Computed values

PBEsol run on Os3Sc3Ge2Si (P-62m) finished: lowest zone-centre optic mode frequency (negative when imaginary) = 127.5 cm^-1, phonon resistivity ρph perpendicular to c at room temperature = 336.7 uOhm cm, phonon-limited electrical resistivity ρc at room temperature = 46.70 uOhm cm, electron-phonon coupling strength λ = 0.460, electronic mean free path at room temperature = 3.231 nm